Simulation summary

CoSc4Sb(001) (No. 15), d_slab = 12.6 Å by r²SCAN => work function 3.21 eV
Hg3Cs2Ge2S8 (No. 2) by GW (G0W0 from r2SCAN) => calculated widest gap near the Fermi level 3.403 eV, calculated gap between filled and empty levels 3.403 eV
In5As2Sb3 (C2/m), neutral In interstitial, 30-atom cell, from the pure elements by r²SCAN => formation energy 0.44 eV
YK2SbS4 (No. 10), neutral yttrium-on-antimony antisite defect (Y_Sb), supercell size: 32 atoms by DFT-LDA => calculated widest gap near the Fermi level 2.012 eV, calculated gap between filled and empty levels 2.012 eV
epsilon-GaSe, substitutional platinum on the selenium site (Pt_Se) (site 2 of 2), Pt doping level: 6.25% by rVV10 => lattice constant a 3.842 Å, lattice constant c 15.68 Å, mean distance from the doped site to its 3 nearest neighbours 2.481 Å, change in volume per atom -2.278 %
IrBa6O2 (No. 12) by GGA-PBEsol => density of states within about 0.2 eV of the Fermi level 0.702 states/eV per atom, shear modulus (Hill average) 6.59 GPa, Young's modulus (Hill average) 16.66 GPa, Poisson's ratio (Hill average) 0.265, longitudinal speed of sound in a polycrystal 2.116 km/s, transverse speed of sound in a polycrystal 1.196 km/s
Ga2Rh18La3Si10 (No. 5), two solute atoms far from each other by GGA-PBEsol => density of states within about 0.4 eV of the Fermi level 0.386 states/eV per atom, interaction energy of the pair (negative for attraction) 0.050 eV
KCoCl3, (10-10) film, about 12 Å thick (on the ordered crystal's own axes) by HISS => magnetic moment 0.60 μB per atom